YSc₂AuN in P4/mmm / r2SCAN / net magnetic moment: 0.2 μB per atom
La$_2$Pt$_3$ in Immm, orthorhombic / r2SCAN / plasma frequency: 4.24 eV / rms Fermi velocity: 5.47 ×10⁵ m/s / resistivity times mean free path: 16.0 ×10⁻¹⁶ Ω m² / lowest plasma frequency: 3.57 eV / highest plasma frequency: 4.73 eV / resistivity times mean free path along best axis: 13.0 ×10⁻¹⁶ Ω m²
V$_2$RuGa in Immm, orthorhombic / r2SCAN / states at the Fermi level: 0.88 per eV per atom
KCuCl$_2$ in R$\bar{3}$m, rhombohedral / r2SCAN+rVV10 shifted to the HSE06 gap / onset of direct absorption at 1 per μm: 5.64 eV / computed onset above band gap: 0.86 eV / onset of direct absorption at 10 per μm: 5.95 eV / direct absorption at 589 nm: 0.00 per μm / efficiency of an ideal solar cell 0.5 μm thick by direct absorption: 0.0 %
La$_5$GeS$_4$ in I4/m, tetragonal / r2SCAN+rVV10 / resistivity times mean free path along worst axis: 20.3 ×10⁻¹⁶ Ω m²
Ta2Nb5Al in I4/mmm / r2SCAN / states at the Fermi level per eV per atom of its element (Ta 5d): 1.00 / states at the Fermi level per eV per atom of its element (Nb 4d): 1.17 / states at the Fermi level per eV per atom of its element (Al 3p): 0.38
Ag$_2$BiSbS$_4$ in Imma, orthorhombic / HSE06 / computed least direct gap: 1.88 eV / computed band gap with spin-orbit coupling: 0.76 eV / computed least direct gap with spin-orbit coupling: 1.65 eV
Fe$_5$Cr(PO$_4$)$_6$ in R3, rhombohedral / HSE06 / computed band gap: 2.5 eV
Hf$_3$FeRh$_2$GaAl$_2$ in Imm2, orthorhombic / r2SCAN / site moments (Fe): 2.14 μB
Ba$_6$ZrO$_8$ in Fm$\bar{3}$m, cubic / r2SCAN / distance to the next valence band: 0.00 eV
Na$_2$NpSnSe$_4$ in P2/m, monoclinic / r2SCAN+rVV10 shifted to the HSE06 gap / refractive index at 589 nm (at 9° from c): 2.77 / refractive index at 589 nm (along b): 2.84 / refractive index at 589 nm (nearly perpendicular to the bc plane): 2.78
Sr$_2$CoScO$_6$ in C2/m, monoclinic / r2SCAN+U / mean Bader basin volume (Sr): 15.6 Å³ / mean Bader basin volume (Co): 6.3 Å³ / mean Bader basin volume (Sc): 7.9 Å³ / mean Bader basin volume (O): 12.3 Å³
LaCuSi in P63/mmc / r2SCAN / unscreened plasma energy of free electrons: 2.38 eV / least unscreened plasma energy over polarisations: 1.40 eV / lowest plasmon: 13.39 eV / sunlight absorbed by an opaque piece: 52 % / daylight through a 10 nm film: 37 % / width of hyperbolic range: 0.00 eV
Li$_2$BaP$_2$O$_7$ in C2/c, monoclinic / r2SCAN / formation energy: -2.8 eV per atom
CaPb$_2$PtO$_6$ in Cmmm, orthorhombic / r2SCAN / plasma frequency: 1.05 eV / rms Fermi velocity: 2.04 ×10⁵ m/s / resistivity times mean free path: 104 ×10⁻¹⁶ Ω m² / lowest plasma frequency: 0.57 eV / highest plasma frequency: 1.49 eV / resistivity times mean free path along best axis: 50.4 ×10⁻¹⁶ Ω m²
SrZnSnSe4 in Ama2 / r2SCAN+rVV10 / distance to the next valence band: 0.00 eV